Simulation summary

At the PBE0-D3(BJ)/SMD//B3LYP-D4 level, Ge–O bond cleavage in GeF3-OSiH3 (a cluster model of SiGe oxide) by H3PO4 in aqueous solution (microsolvated by 3 extra waters, 1 mol/L etchant, associative route) (remark: this method missed its lab check; in ωB97M-V/SMD it lies below a neighboring minimum, so is no barrier from that side) shows a free energy of the H-transfer transition state TS3 relative to the isolated reactants at 25 °C of -39.9 kJ mol⁻¹. At the LC-ωPBE-D3(BJ)/SMD//B3LYP-D4 level, H2SO5-mediated oxidation of the silicon model compound Si(SiH3)3–H at the Si–H bond in aqueous solution (+3 explicit H2O, [preassociated etchant] = 1 M, one-step oxidation) (remark: this method missed its lab check; B3LYP-D4 and ωB97M-V disagree, so the saddle may be misplaced) shows an overall free-energy barrier ΔG‡ (25 °C, largest climb from the reactants or any earlier minimum) of 157.3 kJ mol⁻¹ and a log10 of the Eyring rate constant per bond (s⁻¹) at 25 °C and 1 M preassociated etchant of -14.8. At the transition-state theory on HSE06-D3(BJ)//r²SCAN+rVV10 level, the reaction GeH4(g) + Cl* → H* + GeH3Cl(g) (exchange with a surface group; the two bonds swap partners) at a surface Ge atom on Cl-covered Ge(111) (in-plane supercell area 1.25 nm²) (remark: not checked against measurements) shows a log10 of the reaction rate per free site in s⁻¹ from the gas at 1 Torr and 300 °C of -12.0, a log10 of the reaction rate per free site in s⁻¹ from the gas at 1 Torr and 400 °C of -9.8, a log10 of the reaction rate per free site in s⁻¹ from the gas at 1 Torr and 500 °C of -8.2 and a common logarithm of the rate constant in s⁻¹ for the adsorbed reactant to cross the barrier at 300 °C of -4.8. According to scalar-relativistic r²SCAN, an isolated pair of neutral Nb and Ta atoms (lowest electronic state found) has a highest occupied orbital eigenvalue εH at 1.4 Å of -3.34 eV, a highest occupied orbital eigenvalue εH at 1.5 Å of -2.95 eV, a highest occupied orbital eigenvalue εH at 1.6 Å of -3.56 eV, a highest occupied orbital eigenvalue εH at 1.8 Å of -3.40 eV and a highest occupied orbital eigenvalue εH at 2 Å of -4.04 eV. According to a mean-field microkinetic model on optB88-vdW//rev-vdW-DF2 (worse than guessing on published processes), thermal ALD of Mo on Mo(321) using MoOCl4 and HCOOH (doses: 10 Pa for 2 s then 100 Pa for 10 s, with 5 s purges) (remark: this model missed its lab check; every site acts as a step edge in the model; saturation is unsure, as dense layers rebuild the surface; no growth of Mo, with solid MoO2 favoured; that may be false, as this functional puts deposition too far uphill) has a net growth per cycle (GPC) of Mo at 100 °C of 0.00 atoms/nm², a net growth per cycle (GPC) of Mo at 200 °C of 0.00 atoms/nm², a net growth per cycle (GPC) of Mo at 300 °C of 0.00 atoms/nm² and a net growth per cycle (GPC) of Mo at 400 °C of 0.00 atoms/nm². At the rev-vdW-DF2//r²SCAN+rVV10 level, Co(CO)3(NO) on hydroxylated α-Al2O3(0001) with 15.3 bridging OH per nm² (0.73 intact molecules per nm²) (remark: not checked against measurements) shows an adsorption energy (negative if bound) of -0.41 eV. According to PBEsol on r²SCAN+rVV10 geometries, O_N at the 180° (10-10) domain wall in wurtzite GaN (zigzag IDB*, defect charge +1 e, 1 defect/99 Å² of domain wall, wall constrained to stay flat while moving) (remark: not checked against measurements) has a DW migration barrier, defect-free, same wall area of 3.305 eV. According to PBE0-D3(BJ), gaseous TaF4(NHMe) has a shortest Ta-F distance, centre to ligand of 1.863 angstrom, an upper end of the range of central Ta to ligand F distances of 1.879 angstrom, a Ta-N bond length (central atom to ligand) of 1.937 angstrom, an IAO partial charge of the central Ta atom of 2.11 e and a Bader charge of the central Ta atom of 3.12 e. According to HSE06 on r²SCAN geometries, a Zn atom (neighbours O at 1.96, 2.00 and 2.07 Å; nearest metal Zn at 2.71 Å; 1.64 Å from the defect) with the most spin in its sphere at an O vacancy (charge +1; the missing O was bonded to 1 In and 2 Zn; nearest metals Zn at 1.6 Å, Zn at 1.7 Å, Zn at 2.7 Å, In at 3.0 Å and In at 3.1 Å) in amorphous 1:1:4 indium-gallium-zinc oxide (remark: a learned potential made the glass; it may ionize in a larger cell; this form is never the stable one in HSE06) has an integrated s spin density within the atom's PAW sphere of 0.082 electrons, a p-electron spin moment of the atom within its PAW sphere of 0.061 electrons and an on-site d spin population (PAW sphere) of 0.002 electrons. According to r²SCAN+rVV10//rev-vdW-DF2, the reaction Ni(iPr-amd)2(g) + 2 SiH4(g) → NiSi2(s) + 2 CH3CH(CH3)NC(CH3)NC(CH3)CH3(g) + 5 H2(g) (iPr-amd: N,N'-diisopropylacetamidinate) (remark: this method missed its lab check, putting depositions too far uphill) has a ZPE-uncorrected reaction energy (electronic energies only) of -0.38 eV, a reaction free energy at 200 °C with each gas at 1 bar of -3.44 eV, a reaction free energy at 300 °C with each gas at 1 bar of -3.98 eV and a reaction free energy at 400 °C with each gas at 1 bar of -4.54 eV. According to ωB97M-V//ωB97X-D3(BJ), the gas-phase electron-impact dissociative ionization HfCl3(OAc) + e⁻ → OAc⁺ (rearranged) + HfCl3 + 2e⁻ (remark: not checked against measurements) has a thermodynamic threshold energy at 0 K of 13.37 eV. At the r²SCAN + T-matrix and Boltzmann transport level, Nb(Si) in diamond cubic Si (space group Fd-3m) (defect charge +1, Nb in a relaxed off-site position, scattering by free carriers excluded, 1e20 defects per cm³, at 300 K within the RTA) (remark: this method missed its lab check on dopants that give free carriers) shows a phonon frequency at 50% cumulative lattice thermal conductivity of 1.3 THz and a phonon mean free path Λ corresponding to a normalized cumulative thermal conductivity of 50% of 2000 nm. At the HSE06 level, a regular Si-O bond near the interface of SiO2 on Si0.75Ge0.25(001) strained to Si (0.6 Å into the Si0.75Ge0.25 from interface 1, total charge 0, reaction: Si-O + H2O → Si-OH + H-O) (remark: one path at one site in one model; not checked against measurements) shows a barrier for the forward reaction of 1.58 eV. At the a collision-limit estimate on ωB97M(2)//PBE0-D3(BJ) level, the gas-phase reaction ReO3Br → ReO3 + Br (remark: not checked against measurements) shows a log10 of the upper-bound first-order rate constant (s⁻¹) in the high-pressure limit at 200 °C of -21.9, a log10 of the upper-bound first-order rate constant (s⁻¹) in the high-pressure limit at 300 °C of -15.2 and a log10 of the upper-bound first-order rate constant (s⁻¹) in the high-pressure limit at 400 °C of -10.4. According to r2SCAN, an O atom (bonded to 1 In, 1 Ga and 1 Zn at 1.81 to 2.05 Å) in amorphous 4:2:3 indium-gallium-zinc oxide (pristine, quenched model 6) (remark: such values missed their lab check; a learned potential made the glass) has a ¹⁷O quadrupole coupling constant (C_Q) of 4.95 MHz and an asymmetry parameter of the nuclear quadrupole interaction of 0.60. According to ωB97M-V//ωB97X-D3(BJ), the gas-phase dissociation InH3(NCMe) → InH2(NCMe) + H (NCMe: acetonitrile) (remark: not checked against measurements) has a bond cleavage energy at 0 K of 3.17 eV. According to PBE0-D3(BJ), gaseous In(OtBu)3 has a permanent dipole moment of 0.01 D, a highest occupied molecular orbital (HOMO) energy of -7.45 eV, a calculated H-L gap of 6.08 eV, a zero-point vibrational energy (ZPVE) of 986.5 kJ mol⁻¹, a standard molar entropy at 298 K of 637 J/(mol K) and a harmonic ν̃ of the most intense IR band of 1215 cm^-1. At the unimolecular rate theory on r²SCAN-D4//PBE0-D3(BJ) level, gaseous Ir(MeCp)(cod) (10 Pa in 100 Pa of N2, cod: 1,5-cyclooctadiene) (remark: the same calculation in ωB97M-V missed its lab check on main-group rates; faster routes may be missing) shows a log₁₀ of the overall single-step unimolecular decomposition rate (s⁻¹) at 100 °C of -28.9, a log₁₀ of the overall single-step unimolecular decomposition rate (s⁻¹) at 200 °C of -20.0, a log₁₀ of the overall single-step unimolecular decomposition rate (s⁻¹) at 300 °C of -14.2, a log₁₀ of the overall single-step unimolecular decomposition rate (s⁻¹) at 400 °C of -10.0 and a T_dec (total one-step unimolecular decomposition rate = 0.01 s⁻¹) of 690 °C. According to RPBE//r²SCAN+rVV10, the reaction AlMe3 → AlMe2* + Me* (dissociative adsorption) on ruthenium (0001) surface with a quarter monolayer of oxygen adsorbed at hcp sites in a (2×2) pattern (in-plane supercell area 1.01 nm²) (remark: r2SCAN+rVV10 missed its lab check on barriers; a barrierless path may exist; a higher saddle may lie on the way; the saddle covers only a later part of the step) has a reaction barrier referenced to the starting point of the path of 0.01 eV, a TS energy vs. separated reactants of 0.11 eV, a reverse activation energy of 0.50 eV and an effective energy barrier (largest climb from any state to any later state on the path) of 0.11 eV. According to PBEsol at r²SCAN's lattice, the B(Si)–C(O) complex in α-quartz SiO2 (space group P3221) (charge 0, C1 symmetry, local vibrational mode: the 3rd highest of 3, in a phonon gap) (remark: its lab check passed, but had no case like this; may lie within the host's longitudinal optical band) has a mode frequency (harmonic) of 872 cm^-1. At the B2GP-PLYP-D3(BJ)//ωB97X-D3(BJ) level, the Cl-loss channel forming TiCl(NH2)⁻ in DEA to gaseous TiCl2(NH2) (remark: not checked against measurements; spin-contaminated) shows a thermodynamic threshold energy at 0 K of 4.18 eV. According to PBE0-D3(BJ)//ωB97X-D3(BJ), the gas-phase dissociative ionization e⁻ + NiCl2(thf) → NiCl(thf)⁺ + Cl + 2 e⁻ (thf: tetrahydrofuran) (remark: not checked against measurements) has a thermodynamic threshold energy at 0 K of 10.71 eV. According to r²SCAN+rVV10, a slab model of the orthorhombic Pca21 HfO2 (010) surface (free-standing, 6 cation layers) (polar along c, each face carrying 2 HF per 26 Å² surface cell) (remark: not checked against measurements) has an average cation Bader charge in cation layer 1 from the surface (averaged over both surfaces) of 2.70 e, an average cation Bader charge in cation layer 2 from the surface (averaged over both surfaces) of 2.66 e and an average cation Bader charge in cation layer 3 from the surface (averaged over both surfaces) of 2.66 e. At the r2SCAN level, R3m InGaZnO4 with 11.1% of the Ga atoms replaced by Nb (1.4×10²¹ cm⁻³) (ordered uncharged dopants of point symmetry m, crystal with separate gallium and zinc layers, r2SCAN-optimized lattice of the undoped material, spin-orbit effects ignored) (remark: not checked against measurements; another form is close in energy, and other methods may prefer it) shows a mean energy of the minority-spin Nb d level in the conduction band (above the valence band edge) of 4.49 eV, a bottom of the minority-spin Nb d level in the conduction band (above the valence band edge) of 4.04 eV, a top of the minority-spin Nb d level in the conduction band (above the valence band edge) of 4.86 eV, an electron filling of the minority-spin niobium d level within the conduction band of 0.0 % and a share on Nb of the minority-spin Nb d level in the conduction band of 60 %.